Computed values

[r²SCAN] ScFeAl₂ [P4/mmm, #123] (remark: doubtful: it relaxed to a cell whose proportions differ from the given one's by over 8%): density of states within about 0.4 eV of the Fermi level = 0.497 states/eV per atom, spin polarisation near the Fermi level = -6.83 %, largest spin moment on one atom = 2.331 μB
[PBEsol] YCuSi [Pmmm, #47], gallium on the silicon site, on 1 of 8 sublattice sites: density of states within about 0.4 eV of the Fermi level = 0.513 states/eV per atom
[r²SCAN] KBaSb [P63/mmc], (11-20) surface, 6.0 Å film: electron affinity = 2.12 eV
[MVS] H₃OBr [R3m, #160]: calculated widest gap near the Fermi level = 5.689 eV, calculated gap between filled and empty levels = 5.689 eV
[r²SCAN] Cr3Si-type Mo₃Sn, aluminum on the tin site, on 1 of 8 sublattice sites: substitution energy = -1.32 eV
[HSE06+D3(BJ)] VSn4S5Se5 [P3m1], neutral Sn vacancy (site 3 of 4), 45-atom cell, from the pure elements (remark: doubtful: it includes the strain energy of another functional's geometry): formation energy = 5.97 eV
[r²SCAN] Gd₂AgZn [P4/mmm, #123], (110) surface plane, 7.6 Å thin film: work function = 3.40 eV
[r²SCAN] Sc₅CN₄ [I4/m, #87], (001) surface plane, 9.0 Å thin film: work function = 4.18 eV
[PBEsol] Hf₃Ru₄In [C2/m, #12]: density of states within about 0.4 eV of the Fermi level = 0.483 states/eV per atom
[HSE06] Ba₂CoB₂O₆ [C2/m, #12], (100) surface plane, 12.5 Å thin film (remark: not the ground state): mean distance to the nearest neighbour = 1.687 Å, distance between the film's outermost nuclei = 12.21 Å, shortest distance between two atoms = 1.345 Å
[r2SCAN+D3(BJ)] In₄SSe₂Te₃ [Cm, #8], bismuth on the tellurium site (site 1 of 3), on 1 of 9 sublattice sites: substitution energy = 1.28 eV
[HSE06] Cr4VTe8 [P-3m1], Se substituting for Te (3-fold site), 1 in 16: substitution energy = -0.44 eV
[r²SCAN] InGa2N2As [P3m1]: density of states within about 0.2 eV of the Fermi level = 0.076 states/eV per atom
[GAM] Ta₂Sn₃Se₁₀ [P1̄, #2], neutral selenium-on-tin antisite defect (site 2 of 2), 30-atom host supercell: density of states within about 0.4 eV of the Fermi level = 0.261 states/eV per atom
[r²SCAN] CuAl2-type Cr₂B, (100) surface plane, 5.1 Å thin film (remark: doubtful): surface energy = 3.35 J/m2
[BEEF-vdW] Zr4ZnN3 [P63/mmc], Mg substituting for Zn, 1 in 6 (remark: doubtful: it includes the strain energy of another functional's geometry): substitution energy = 0.52 eV
[HSE06] La₂Ir₄RhGe₃ [P4̄m2, #115]: density of states within about 0.4 eV of the Fermi level = 0.406 states/eV per atom
[DD-r2SCANH] Li₂ZnGeO₄ [Pmn2₁, #31], neutral vacant germanium site, 32-atom host supercell (remark: doubtful): calculated widest gap near the Fermi level = 4.803 eV
[SCAN+rVV10] kesterite Cu₂ZnSnSe₄, magnesium on the tin site, on 1 of 5 sublattice sites: calculated gap between filled and empty levels = 0.000 eV
[HSE06] Ta2Pt4Ni3 [C2/m], (001) surface, 22.6 Å film: calculated band gap = 0.00 eV
[r²SCAN] CaLaPdCu [F4̄3m, #216], strontium on the lanthanum site, on 1 of 8 sublattice sites: density of states within about 0.4 eV of the Fermi level = 0.605 states/eV per atom
[PBEsol] Mg₂HgZnS₄ [R3m, #160] (remark: doubtful): mean electronic relative permittivity = 5.761, long-wavelength refractive index (mean over directions) = 2.400
[HSE06] RhPt₂Ga₂ [P3̄m1, #164], neutral gallium-on-platinum antisite defect, 45 atoms per supercell, pure elements as reference (remark: doubtful: it includes the strain energy of another functional's geometry): formation energy = 1.62 eV
[r2SCAN+SOC] L21 ThAu₂In, (110) surface plane, 5.0 Å thin film (remark: doubtful): density of states within about 0.2 eV of the Fermi level = 0.649 states/eV per atom
[r²SCAN] CaZn2Bi2 [P-3m1], (10-11) surface, 3.5 Å film: mean distance to the nearest neighbour = 2.857 Å, distance between the film's outermost nuclei = 1.553 Å, shortest distance between two atoms = 2.736 Å
[HSE06] Al₃PAsSb [C222₁, #20], neutral phosphorus self-interstitial, 24 atoms per supercell, pure elements as reference (remark: doubtful: it includes the strain energy of another functional's geometry): formation energy = 2.84 eV
[HSE06] NaLaHf2O6 [Imm2], Sb substituting for Hf, 1 in 8 (remark: doubtful: it includes the strain energy of another functional's geometry): substitution energy = 8.52 eV
[r²SCAN] PbCd3Se3Te [Pmm2], I substituting for Te, 1 in 4: substitution energy = 0.95 eV
[LDA] NbAu2 [P6/mmm], Ta substituting for Nb, 1 in 9: density of states within about 0.4 eV of the Fermi level = 0.378 states/eV per atom
[HSE06] La₈AsTe₄S₃ [R3̄m, #166], neutral arsenic self-interstitial, 32 atoms per supercell, pure elements as reference (remark: doubtful: it includes the strain energy of another functional's geometry): formation energy = 2.08 eV
[PBEsol] NbPd₁₄Al [P4/mmm, #123], neutral interstitial oxygen atom, 32 atoms per supercell, pure elements as reference: formation energy = -0.09 eV
[mBEEF] HfTi₂C [Cmmm, #65], (100) surface plane, 6.9 Å thin film: calculated band gap = 0.00 eV